Simulation summary

formula	space group	system	method	result	expt.
MoRuGe2	No. 4	(100) surface plane, 4.9 Å film	r²SCAN	work function 4.42 eV	-
InN	No. 216	(110) surface plane, 3.5 Å film	r²SCAN	electron affinity 4.20 eV	InN (P63mc): electron affinity 5.8 eV (approximate value)
Mg2SnSiN4	I-4	(100) surface, 4.7 Å film	SevenNet-0 (machine-learned potential)	surface formation energy 1.51 J m-2	-
InGa2Al3P6	Cm	neutral Al vacancy (site 3 of 3), 36-atom cell, from the pure elements	GGA-PBEsol	defect formation energy 3.67 eV	-
TlInAl2Br8	No. 2	atomically thin sheet, 2 layers	HSE06@PBE	calculated bandgap energy 3.01 eV	-
Ni	-	-	r²SCAN	density of states within about 0.2 eV of the Fermi energy 1.255 states/eV per atom; average electron speed at the Fermi level 3.490 10⁵ m/s; spin polarization around the Fermi energy -77.41 %; maximum local spin moment 0.738 Bohr magnetons	ordered moment 0.6 μB (fcc, for Ni, 0 K, neutron diffraction)
Ru2Si	No. 62	-	MACE-MPA-0 (machine-learned potential)	enthalpy of formation -0.40 eV/atom	-
HfZr3O8	No. 38	Nb dopant on a Zr site (Nb_Zr) (site 1 of 2), 1 in 6	GGA-PBE	substitution energy E_sub 3.28 eV	-